CCSD(T)//PBE0-D3(BJ) gives the gas-phase reaction Ru(CH2CHCH2)2(cod) → Ru(cyclo[CH2CH2CHCHCH2CHCHCH])(CH2CHCH2) + CH3CHCH2 (cod: 1,5-cyclooctadiene) (remark: the same calculation in ωB97M-V missed its lab check on main-group barriers) an activation enthalpy at 298 K (one step) of 263.3 kJ/mol.
DFT (r2SCAN) gives a pair made of phosphorus at the silicon position and carbon at the silicon position (PSi–CSi) in β-silicon nitride (charge +1, Cs symmetry, local vibrational mode: the 2nd highest of 5) a share of the mode's kinetic energy (on an N 1.54 Å from the defect's P) of 0.64, a share of the mode's kinetic energy (on the defect's P) of 0.14, a share of the mode's kinetic energy (on the defect's C) of 0.10, a share of the mode's kinetic energy (on an N 1.38 Å from the defect's C) of 0.03 and a share of the mode's kinetic energy (on a nearby Si) of 0.03.
r2SCAN+rVV10 gives SiMe3(OEt) adsorbed on amorphous SiO2 with 4.1 OH per nm² (adsorbed as the whole molecule, 0.69 per square nanometre) (remark: one small patch, and a learned potential made the glass; the surface is metastable, as it has a lower form) a deformation energy of the surface of 0.10 eV, a deformation energy of the adsorbate of 0.09 eV, an interaction energy of the deformed adsorbate and surface of -1.20 eV and a nonlocal dispersion term of the adsorption energy of -0.46 eV.
rev-vdW-DF2 predicts that Mo(C6H6) adsorbed on Mo(110) already carrying 4.5 CN adsorbates per square nanometre (lateral cell area: 1.12 nm²) (remark: the layer rearranges into a higher form than its reference, and a lower one may exist) has a net Bader charge on the adsorbate of 0.79 e, a work function change on adsorption of -1.24 eV and a highest harmonic wavenumber of the adsorbate of 3119 cm-1.
r2SCAN+rVV10 gives Gd-doped rocksalt Al0.67Sc0.33N with 12.5% of the cation sites substituted (cell and ions relaxed to zero stress, single Al26Sc16Gd6N48 SQS cell) a mean Bader charge of Al of 2.50 e, a mean Bader charge of Sc of 1.89 e, a mean Bader charge of Gd of 1.87 e and a mean Bader charge of N of -2.22 e.
PBEsol on rescaled r2SCAN geometries predicts that a free-standing (0001) nanofilm (thickness 0.8 nm) of molybdenum phosphide (MoP) (space group P-6m2) (5 atomic layers, Mo-terminated on both sides, ordered F adlayer of 5.5 atoms/nm² on the top surface) has a density of states at the Fermi level (per atom of the conductor) of 1.02 states/(eV atom).
r2SCAN+rVV10 predicts that Ge-substituted ZrO2 with the tetragonal P42/nmc structure and an Ge cation fraction of 12.5% (cell and ions relaxed to zero stress, single Zr28Ge4O64 SQS cell) (remark: the tetragonal cell is distorted, and is tetragonal only on average) has an effective coordination number of Ge of 4.8, a mean bond length of Ge of 1.850 Å, an effective coordination number of Zr of 6.4, a mean bond length of Zr of 2.135 Å, an effective coordination number of O of 2.9 and a mean bond length of O of 2.078 Å.
HSE06 on r2SCAN+rVV10 geometries predicts that wurtzite Al0.75Sc0.25N with substitutional Hf (8.33% of cations) and substitutional C (8.33% of anions) (σ = 0, Al32Sc12Hf4C4N44 SQS (one configuration), homogeneous P reversal, wurtzite → h-BN-like → inverted wurtzite) (remark: not checked against measurements) has a switching barrier of 95.9 meV per formula unit.
hybrid DFT (HSE06) gives Sc-doped wurtzite GaN with Sc on 33.3% of cation sites, filling adjacent (0001) planes one after another (relaxed lattice, Ga32Sc16N48 simulation cell, single ferroelectric domain) (remark: not checked against measurements) a piezoelectric constant e33 of 0.97 C/m², a piezoelectric constant e31 of -0.36 C/m², a piezoelectric constant e15 of -0.35 C/m² and a piezoelectric constant e31,f of a clamped film of -0.74 C/m².
harmonic transition-state theory on RPBE//rev-vdW-DF2 gives CCN(a) → CN(a) + C(a) on a tetragonal MoSi2(112) slab terminated by Si a log10 of the forward rate constant in s⁻¹ (200 °C) of -5.5, a log10 of the forward rate constant in s⁻¹ (300 °C) of -2.2 and a log10 of the forward rate constant in s⁻¹ (400 °C) of 0.2.
ωB97M-V//ωB97X-D3(BJ) predicts that the gas-phase dissociation ZnH(iPr)⁺ → ZnH⁺ + iPr (remark: not checked against measurements) has a dissociation energy at 0 K of 2.15 eV.
r2SCAN+rVV10//rev-vdW-DF2 predicts that the reaction CoO(CH2CHCH2)* → Co(CH2CHCH2)* + O* on Co(0001) (remark: this method puts whole depositions too far uphill) has a reaction energy (each species adsorbed separately) of 0.39 eV.
DFT (r2SCAN) predicts that an O atom (bonded to 3 Ga; 2.79 Å from the defect) at interstitial H (charge +1; as a hydroxyl; nearest metals Ga at 2.3 Å, Ga at 2.6 Å, Ga at 2.7 Å, Ga at 2.8 Å and Ga at 2.9 Å) in amorphous Ga2O3 (remark: such values missed their lab check; a learned potential made the glass; includes a lasting rearrangement of the glass) has a quadrupole coupling C_Q of ¹⁷O of 4.98 MHz and a field-gradient asymmetry η of 0.35.
DFT-PBEsol gives SrCeO3 with the perovskite structure (Pnma, relaxed to zero stress, pseudocubic a ≤ b ≤ c, monodomain, T = 0 K, strain held fixed) (remark: not checked against measurements) a permittivity between fields of ±1 MV/cm (along a) of 33.9, a polarization induced by 1 MV/cm (along a) of 2.91 μC/cm² and an energy density stored at 1 MV/cm (along a) of 1.47 J/cm³.
DFT-PBEsol gives Hf2Pd2In (space group P4/mbm) (remark: not checked against measurements; the lattice has imaginary phonons at 295 K in one or more functionals) a ballistic conductance per area (across the (001) plane) of 0.718 ×10¹⁵ S/m², a ballistic conductance per area (across the (100) plane) of 0.304 ×10¹⁵ S/m², a ballistic conductance per area (across the (110) plane) of 0.279 ×10¹⁵ S/m², a ballistic conductance per area (across the (101) plane) of 0.666 ×10¹⁵ S/m², a ballistic conductance per area (across the (111) plane) of 0.627 ×10¹⁵ S/m² and a ballistic conductance per area (mean over all planes) of 0.466 ×10¹⁵ S/m².
ωB97M-V/SMD//B3LYP-D4 with no outer waters and a literature proton hydration energy gives the dissociation of aqueous [Si(OH)4] into H⁺ and [SiO(OH)3]⁻ (remark: this method missed its lab check; the method's mean absolute error on like measurements is 4.1 log units) a pKa at 25 °C of 12.0 and a standard Gibbs energy of reaction at 25 °C of 68.7 kJ/mol.
transition-state theory on r2SCAN+rVV10 (no better than guessing on published processes) predicts that the initial uptake of bis(ethylbenzene)molybdenum after the inhibitor butanal (100 Pa; a layer with a one-molecule gap in each cell wherever it stays) on bare TiN(100) versus amorphous SiO2 with 4.1 OH per nm² (precursor at 10 Pa) (remark: this method missed its lab check on sticking probabilities; first steps on ideal surfaces, not a film's selectivity; one patch of a glass that a learned potential made; the limits are for a further step that takes 1 s or no time; the slab has a lower form; this approach missed its lab check on selectivity; uptake on SiO2 is rough; uptake on TiN(100) is rough) has a lower limit of log10 of the uptake rate on TiN(100) over that on SiO2 (150 °C) of -11.9, a lower limit of log10 of the uptake rate on TiN(100) over that on SiO2 (250 °C) of -9.0, a lower limit of log10 of the uptake rate on TiN(100) over that on SiO2 (350 °C) of -7.1, a upper limit of log10 of the uptake rate on TiN(100) over that on SiO2 (150 °C) of -10.4, a upper limit of log10 of the uptake rate on TiN(100) over that on SiO2 (250 °C) of -5.2 and a upper limit of log10 of the uptake rate on TiN(100) over that on SiO2 (350 °C) of -1.6.
DFT (r2SCAN) predicts that vacancy-mediated ruthenium diffusion in hafnium diboride (HfB2) (space group P6/mmm) (Hf-site substitutional–vacancy pair, vacancy also on the Hf site) (remark: not checked against measurements; may not be converged with the cell's size) has a solute-vacancy binding energy (positive if they attract) of 0.62 eV.
hybrid DFT (HSE06) gives a Si dangling bond (backed by two C and one N) near the interface of nitrided SiO2 on 4H-SiC(11-20) (0.7 Å into the 4H-SiC from interface 2) (remark: one site in one model; this method failed its lab check) a vertical level above valence band of 4H-SiC (charge 0 to -1) of 3.52 eV, a relaxation energy after the vertical transition (charge 0 to -1) of 0.75 eV, a vertical level above valence band of 4H-SiC (charge -1 to 0) of 1.83 eV, a relaxation energy after the vertical transition (charge -1 to 0) of 0.93 eV and a mass-weighted displacement ΔQ between the charge states (0/-1) of 1.7 amu^½ Å.
r2SCAN-D4/SMD//B3LYP-D4 predicts that the aqueous cleavage of the Si-Si bond of Si(OSiH3)(SiH3)(OH)-SiH3 (a cluster model of silicon with oxygen) by HF (plus 3 explicit H2O, etchant conc. 1 M, proceeding associatively) (remark: this method missed its lab check) has a Gibbs energy barrier at 25 °C (largest rise from the reactants or any minimum reached first) of 71.9 kJ/mol and a log10 of the Eyring rate per bond in s⁻¹ (25 °C, 1 mol/L of etchant) of 0.2.
rev-vdW-DF2 predicts that the reaction Al(dmap)(CH3)2* → Al(dmap)(CH3)* + CH3* on Al-terminated θ-CuAl2(001) (dmap: 1-dimethylamino-2-propoxide) (remark: this method puts whole depositions too far uphill) has a reaction energy (each species adsorbed separately) of -0.09 eV.
r2SCAN with spin–orbit coupling gives Li2AuIn (space group F-43m) (remark: not checked against measurements) a Fermi surface area summed over both spins of 30.4 Å⁻², a mean Fermi velocity of 11.2 ×10⁵ m/s and a density of states at the Fermi level of 0.295 states/(eV atom).
RPBE-D3(0) on r2SCAN+rVV10 geometries predicts that an isolated B atom on a suspended pristine bilayer of hexagonal SiO2 (remark: r2SCAN+rVV10 missed the one such barrier measured; partly strain, at r2SCAN+rVV10's lattice constant) has a barrier to pass through the sheet from where it lands of 0.21 eV, an energy relative to the free atom (at the transition state for passing through) of 0.07 eV and a barrier to pass through the sheet from its deepest site of 0.46 eV.
PBEsol ΔSCF on r2SCAN+rVV10 geometries predicts that a surface Si atom (bonded to 2 Si and Ge, and to O of the adsorbate; 0.7 Å below the adsorbate-free surface's top heavy atom) beside intact adsorbed MeOH on clean Si0.5Ge0.5(100)-p(2×2) with buckled dimers (adsorbed at an areal density of 0.82/nm²) (remark: one random arrangement of the alloy) has a core-level Si 2p3/2 binding energy (from the vacuum level of the adsorbate-free surface, calibrated to one measured line) of 105.05 eV and a core-level Si 2p3/2 binding-energy shift (relative to the substrate's own line) of 0.75 eV.
transition-state theory on rev-vdW-DF2//r2SCAN+rVV10 (no better than guessing on published processes) predicts that the initial uptake of tricarbonyl(trimethylenemethane)ruthenium with no inhibitor on bare NiSi(010), in the setting Pnma, whose b is the shortest axis versus amorphous SiO2 with 4.1 OH per nm² (precursor partial pressure 10 Pa) (remark: this method missed its lab check on sticking probabilities; first steps on ideal surfaces, not a film's selectivity; one patch of a glass that a learned potential made; the limits are for a further step that takes 1 s or no time; the reference surface relaxed to a lower form; the slab has a lower form; this approach missed its lab check on selectivity; uptake on NiSi(010) may be too high) has a lower limit of log10 of the uptake rate on NiSi(010) over that on SiO2 (250 °C) of 5.2, a lower limit of log10 of the uptake rate on NiSi(010) over that on SiO2 (350 °C) of 2.1, a upper limit of log10 of the uptake rate on NiSi(010) over that on SiO2 (250 °C) of 10.3 and a upper limit of log10 of the uptake rate on NiSi(010) over that on SiO2 (350 °C) of 11.6.
detailed balance with unit sticking on optB88-vdW//rev-vdW-DF2 predicts that RuOF/Ru(0001) (remark: the same calculation in rev-vdW-DF2 missed its lab check on binding energies) has a log10 of the desorption rate constant in s⁻¹ (200 °C) of -33.8, a log10 of the desorption rate constant in s⁻¹ (300 °C) of -24.9 and a log10 of the desorption rate constant in s⁻¹ (400 °C) of -18.6.
optB88-vdW//rev-vdW-DF2 predicts that the dissociation of adsorbed WO2Br2 into adsorbed WO2Br and Br on W(110) (remark: the same calculation in rev-vdW-DF2 missed its lab check; a bond is so stretched that an adsorbate may be little more than its pieces) has an activation barrier from the adsorbed reactant of 0.30 eV.
DFT (r2SCAN) gives an In atom (bonded to 5 O at 2.06 to 2.44 Å) in amorphous indium gallium zinc oxide with an atomic ratio of In:Ga:Zn = 1:2:1 (sample 1, generated by quenching, no defect introduced) (remark: such values missed their lab check, which had only other elements; a learned potential made the glass) a quadrupole coupling C_Q of ¹¹⁵In of -302 MHz and a field-gradient asymmetry η of 0.25.
DFT (r2SCAN) predicts that an O atom (bonded to 2 In and 2 Ga; 2.73 Å from the defect) at an O vacancy holding one H (charge +1; as H on metal; the missing O was bonded to 1 In and 2 Ga; nearest metals Ga at 1.8 Å, Ga at 2.2 Å, In at 2.5 Å, Ga at 2.8 Å and In at 3.6 Å) in amorphous In-Ga oxide (In:Ga = 1:1) (remark: such values missed their lab check; a learned potential made the glass) has a quadrupole coupling C_Q of ¹⁷O of -3.00 MHz and a field-gradient asymmetry η of 0.82.
scalar-relativistic CCSD(T) predicts that an isolated pair of neutral Li and Xe atoms (lowest electronic state found, relative to the separate atoms) (remark: not checked against measurements) has an interaction energy (0.45 Å apart) of 518.3 eV, an interaction energy (0.5 Å apart) of 397.6 eV, an interaction energy (0.6 Å apart) of 241.1 eV, an interaction energy (0.7 Å apart) of 150.6 eV, an interaction energy (0.8 Å apart) of 97.72 eV and an interaction energy (0.9 Å apart) of 66.26 eV.
HSE06 ΔSCF on r2SCAN geometries predicts that a pair made of an interstitial hydrogen atom and germanium at the aluminum position (H_i–Ge_Al) in α-alumina (space group R-3c) (charge 0, atom: O with 3 Al at 1.83 to 1.95 Å and 1 Ge at 2.02 Å, 2.0 Å from the defect) (remark: such values missed their lab check) has a core-level O 1s binding-energy shift (relative to the perfect crystal) of -0.54 eV.
scalar-relativistic ωB97M-V predicts that an isolated pair of neutral Xe and Ba atoms (lowest electronic state found, relative to the separate atoms) (remark: not checked against measurements) has an interaction energy (0.35 Å apart) of 10636.3 eV, an interaction energy (0.4 Å apart) of 7368.8 eV, an interaction energy (0.45 Å apart) of 5274.3 eV, an interaction energy (0.5 Å apart) of 3837.9 eV, an interaction energy (0.6 Å apart) of 2110.5 eV and an interaction energy (0.7 Å apart) of 1289.1 eV.